{"formula": "BrLa3Te4", "sg": "Pnma", "xc": "r2SCAN+rVV10 shifted to the HSE06 gap", "calculated optical absorption onset relative to E_g [eV]": 0.79, "direct optical absorption onset E_onset at 10 μm⁻¹ [eV]": 2.47, "direct absorption coefficient at 589 nm [per μm]": 6.1, "maximum theoretical PV efficiency for a 0.5-micrometer-thick absorber (direct absorption only) [%]": 8.5}
{"formula": "K3Ti2Cl9", "sg": "Cmc21", "xc": "r2SCAN+U+rVV10 shifted to the HSE06 gap", "calculated optical absorption onset relative to E_g [eV]": 0.23, "direct optical absorption onset E_onset at 10 μm⁻¹ [eV]": 4.69, "direct absorption coefficient at 589 nm [per μm]": 0.00, "maximum theoretical PV efficiency for a 0.5-micrometer-thick absorber (direct absorption only) [%]": 6.3}
{"formula": "GeMoO6Sn", "sg": "P42nm", "xc": "r2SCAN shifted to the HSE06 gap", "calculated optical absorption onset relative to E_g [eV]": 0.11, "direct optical absorption onset E_onset at 10 μm⁻¹ [eV]": 2.07, "direct absorption coefficient at 589 nm [per μm]": 16, "maximum theoretical PV efficiency for a 0.5-micrometer-thick absorber (direct absorption only) [%]": 16.2}
{"formula": "MgMo2O4", "sg": "Cm", "xc": "r2SCAN+U shifted to the HSE06 gap", "calculated optical absorption onset relative to E_g [eV]": 1.20, "direct optical absorption onset E_onset at 10 μm⁻¹ [eV]": 3.49, "direct absorption coefficient at 589 nm [per μm]": 0.087, "maximum theoretical PV efficiency for a 0.5-micrometer-thick absorber (direct absorption only) [%]": 6.7}
{"formula": "Ag3F6Ru", "sg": "P21/c", "xc": "r2SCAN shifted to the HSE06 gap", "calculated optical absorption onset relative to E_g [eV]": 0.50, "direct optical absorption onset E_onset at 10 μm⁻¹ [eV]": 4.38, "direct absorption coefficient at 589 nm [per μm]": 0.22, "maximum theoretical PV efficiency for a 0.5-micrometer-thick absorber (direct absorption only) [%]": 11.4}
{"formula": "CuTaS3", "sg": "Pnma", "xc": "r2SCAN shifted to the HSE06 gap", "calculated optical absorption onset relative to E_g [eV]": 0.03, "direct optical absorption onset E_onset at 10 μm⁻¹ [eV]": 1.47, "direct absorption coefficient at 589 nm [per μm]": 14, "maximum theoretical PV efficiency for a 0.5-micrometer-thick absorber (direct absorption only) [%]": 31.8}
{"formula": "CdSiSb2", "sg": "I-42d", "xc": "r2SCAN+rVV10 shifted to the HSE06 gap", "calculated optical absorption onset relative to E_g [eV]": 0.22, "direct optical absorption onset E_onset at 10 μm⁻¹ [eV]": 1.83, "direct absorption coefficient at 589 nm [per μm]": 36, "maximum theoretical PV efficiency for a 0.5-micrometer-thick absorber (direct absorption only) [%]": 25.4}
{"formula": "AgAl5Se8", "sg": "C2", "xc": "r2SCAN shifted to the HSE06 gap", "calculated optical absorption onset relative to E_g [eV]": 0.58, "direct optical absorption onset E_onset at 10 μm⁻¹ [eV]": 3.82, "direct absorption coefficient at 589 nm [per μm]": 0.00, "maximum theoretical PV efficiency for a 0.5-micrometer-thick absorber (direct absorption only) [%]": 8.6}
{"formula": "CuFLi2O2", "sg": "C2/m", "xc": "r2SCAN shifted to the HSE06 gap", "calculated optical absorption onset relative to E_g [eV]": 0.44, "direct optical absorption onset E_onset at 10 μm⁻¹ [eV]": 3.40, "direct absorption coefficient at 589 nm [per μm]": 0.00, "maximum theoretical PV efficiency for a 0.5-micrometer-thick absorber (direct absorption only) [%]": 4.1}
{"formula": "Ba4Sb4Si", "sg": "P42/nmc", "xc": "r2SCAN+rVV10 shifted to the HSE06 gap", "calculated optical absorption onset relative to E_g [eV]": 0.52, "direct optical absorption onset E_onset at 10 μm⁻¹ [eV]": 1.50, "direct absorption coefficient at 589 nm [per μm]": 21, "maximum theoretical PV efficiency for a 0.5-micrometer-thick absorber (direct absorption only) [%]": 10.9}
{"formula": "AgBa2GaSe5", "sg": "Cmc21", "xc": "r2SCAN+rVV10 shifted to the HSE06 gap", "calculated optical absorption onset relative to E_g [eV]": 0.90, "direct optical absorption onset E_onset at 10 μm⁻¹ [eV]": 2.83, "direct absorption coefficient at 589 nm [per μm]": 1.8, "maximum theoretical PV efficiency for a 0.5-micrometer-thick absorber (direct absorption only) [%]": 17.4}
{"formula": "KCu4AsS4", "sg": "P21", "xc": "r2SCAN shifted to the HSE06 gap", "calculated optical absorption onset relative to E_g [eV]": 0.11, "direct optical absorption onset E_onset at 10 μm⁻¹ [eV]": 2.76, "direct absorption coefficient at 589 nm [per μm]": 0.00, "maximum theoretical PV efficiency for a 0.5-micrometer-thick absorber (direct absorption only) [%]": 14.6}
{"formula": "CuAsS2", "sg": "R-3", "xc": "r2SCAN shifted to the HSE06 gap", "calculated optical absorption onset relative to E_g [eV]": 0.25, "direct optical absorption onset E_onset at 10 μm⁻¹ [eV]": 2.73, "direct absorption coefficient at 589 nm [per μm]": 1.8, "maximum theoretical PV efficiency for a 0.5-micrometer-thick absorber (direct absorption only) [%]": 17.7}
{"formula": "Ca2N3Nb", "sg": "C2/c", "xc": "r2SCAN shifted to the HSE06 gap", "calculated optical absorption onset relative to E_g [eV]": 0.20, "direct optical absorption onset E_onset at 10 μm⁻¹ [eV]": 2.43, "direct absorption coefficient at 589 nm [per μm]": 2.7, "maximum theoretical PV efficiency for a 0.5-micrometer-thick absorber (direct absorption only) [%]": 18.7}
{"formula": "InLaMgTe3", "sg": "Cmcm", "xc": "r2SCAN+rVV10 shifted to the HSE06 gap", "calculated optical absorption onset relative to E_g [eV]": 0.56, "direct optical absorption onset E_onset at 10 μm⁻¹ [eV]": 2.62, "direct absorption coefficient at 589 nm [per μm]": 0.49, "maximum theoretical PV efficiency for a 0.5-micrometer-thick absorber (direct absorption only) [%]": 13.8}
{"formula": "Ag2SbPS4", "sg": "Cm", "xc": "r2SCAN shifted to the HSE06 gap", "calculated optical absorption onset relative to E_g [eV]": 0.12, "direct optical absorption onset E_onset at 10 μm⁻¹ [eV]": 2.39, "direct absorption coefficient at 589 nm [per μm]": 2.0, "maximum theoretical PV efficiency for a 0.5-micrometer-thick absorber (direct absorption only) [%]": 19.8}